[DFT (r2SCAN)] MoSi2 [I4/mmm], isolated 1.13 nm thick (110) slab, 5 atomic layers, 300 K, current along [1-1-1] (remark: not checked against measurements): Sharvin conductance per unit width = 4.59 G₀/nm, Sharvin conductance per unit area = 0.314 ×10¹⁵ S/m², conductance per unit cross section relative to bulk in the ballistic limit = 2.32, ratio of electrical conductivity to that of the bulk for a common constant relaxation time = 1.53
[ωB97M-V/SMD//B3LYP-D4] Ga–O bond cleavage in GaF2(H2O)-OGa(OH)2(H2O) (a cluster model of Ga2O3) by H3PO4 in aqueous solution, 3 further explicit waters, etchant at 1 mol/L, a path on which the metal first binds the new group (remark: this method missed its lab check; includes the metal's uptake of water; the metal may hold too few waters; forms with a further bridge, which can be much lower, were left out): G_rel of the reactant complex (RC) at 25 °C, with the infinitely separated reactants set to zero = -23.1 kJ mol⁻¹, G(TS1) − G(separated reactants) for Ga–O formation at 25 °C = 0.6 kJ mol⁻¹, G_rel of the 1st intermediate (intact bond, new metal-bound group other than H2O, T = 25 °C, referenced to separated reactants) = -27.3 kJ mol⁻¹, ΔG(TS2, 3 H transfers) vs. separated reactants at 25 °C = -20.9 kJ mol⁻¹, free energy of intermediate 2, with the bond unbroken and a new non-aqua ligand on the metal centre, relative to the isolated reactants at 25 °C = -57.5 kJ mol⁻¹, G_rel of the 3rd TS (Ga-O bond-breaking step, T = 25 °C, zero at isolated reactants) = -13.9 kJ mol⁻¹
[ωB97M-V//ωB97X-D3(BJ)] gas-phase dissociation AsMe2(SMe)⁻ → AsMe2 + SMe⁻ (remark: not checked against measurements; the ion is at best metastable): ΔE_diss(0 K) = 0.57 eV
[r2SCAN+rVV10] pristine TiN(100), full inhibitor layer of hexamethyldisilazane (bound by SiMe3(NHSiMe3) → Si2C6H18N* + ½ H2), 1.78 nm² cell, 1.7 molecules per nm² (remark: its electronic state is in doubt): average N-Ti bond length to the surface = 2.08 Å, average C-Ti bond length to the surface = 2.66 Å, average Bader charge on each molecule's largest adsorbed fragment = -0.71 e, Δμ_z of the cell relative to the uninhibited surface, with z along the outward normal and positive meaning positive end outward = -0.35 e Å
[LC-ωPBE-D3(BJ)/SMD//B3LYP-D4] the aqueous reaction H3PO4 + B(OH)2(OB(OH)2) → P(O)(OH)2(OB(OH)2) + B(OH)3, undissociated molecules at 1 mol/L in pure water, no explicit solvent (remark: checked against only a few measurements): ΔG_rxn at 25 °C = -2.3 kJ mol⁻¹
[transition-state theory on ωB97M(2)//ωB97M-V] the gas-phase reaction Se(NMe2)2 + H2O → Se(NMe2)(OH) + HNMe2 (remark: not checked against measurements; the barrier from the reactants' complex may be much higher): log10 of the reaction frequency per molecule (s⁻¹) in 100 Pa of co-reactant at 200 °C = -13.2, log10 of the reaction frequency per molecule (s⁻¹) in 100 Pa of co-reactant at 300 °C = -10.4, log10 of the reaction frequency per molecule (s⁻¹) in 100 Pa of co-reactant at 400 °C = -8.4
[DFT (r2SCAN)] amorphous oxide of In and Zn in the atomic ratio 2:1, O atom (bonded to 3 In; 3.06 Å from the defect) at an O vacancy (charge +2; the missing O was bonded to 3 In; nearest metals In at 2.2 Å, In at 2.2 Å, In at 2.8 Å, In at 3.3 Å and In at 3.6 Å) (remark: not checked against measurements; a learned potential made the glass; includes a lasting rearrangement of the glass; without the cell's charged background, about 0.2 eV higher per unit of positive charge; with the core hole its sign may differ): O 1s binding energy shift in the initial-state approximation, relative to the O mean in the pristine film = -0.14 eV, ΔE_B(O 1s, initial state) with respect to the same site in the defect-free cell = 0.02 eV
[PBEsol with a finer k-mesh on r2SCAN+rVV10 geometries] a shorted capacitor of tetragonal (P4mm) PbTiO3 (001) between Rh-ended RhAl(001) electrodes, 16 cation planes thick, ending in TiO2 below and PbO above, CsCl-type RhAl strained to fit the film, abrupt single-domain model (remark: not checked against measurements; the electrode is strained by up to 7.8%): areal energy difference ΔE/A (polarised up minus polarised down) = -0.51 J/m^2
[DFT (r2SCAN)] MgO, nearest-neighbor H_i–H_i pair, charge 0, atom: Mg with 2 H at 1.84 to 1.98 Å and 5 O at 2.00 to 2.19 Å, 1.8 Å from the defect: QTAIM atomic charge of Mg in the ground state = 1.66 e, Mg Bader charge variation ΔQ with respect to the perfect lattice = -0.01 e
[B3LYP-D4/C-PCM with no outer waters] Zn(C2H7NO)(H2O)4²⁺ (aq), octahedral, singlet, ligand bound by 1 alcohol OH and 1 amine N, protonated at coordinated alcohol O; ligand, in any protonation state: ethanolamine: maximum harmonic vibrational wavenumber = 3828 cm-1
[r2SCAN-D4//ωB97X-D3(BJ)] gas-phase dissociative ionization e⁻ + Hf(CH2tBu)Cl3 → HfCl3⁺ + CH2tBu + 2 e⁻ (remark: not checked against measurements): E_th (thermochemical, 0 K) = 10.84 eV
[DFT (r2SCAN)] m-HfO2, nearest-neighbor C_O–Lu_Hf pair, charge +3, at a 3-fold site of O, C1 symmetry, local vibrational mode: the 2nd highest of 3, an asymmetric O-C-O stretch (remark: the structure may be metastable in r2SCAN): fraction of the mode's kinetic energy localized on the defect's C atom = 0.67, normalized kinetic energy distribution (KED) weight in the mode for a neighboring O atom 1.33 Å away from the defect's C = 0.24, normalized kinetic energy distribution (KED) weight in the mode for a neighboring O atom 1.31 Å away from the defect's C = 0.07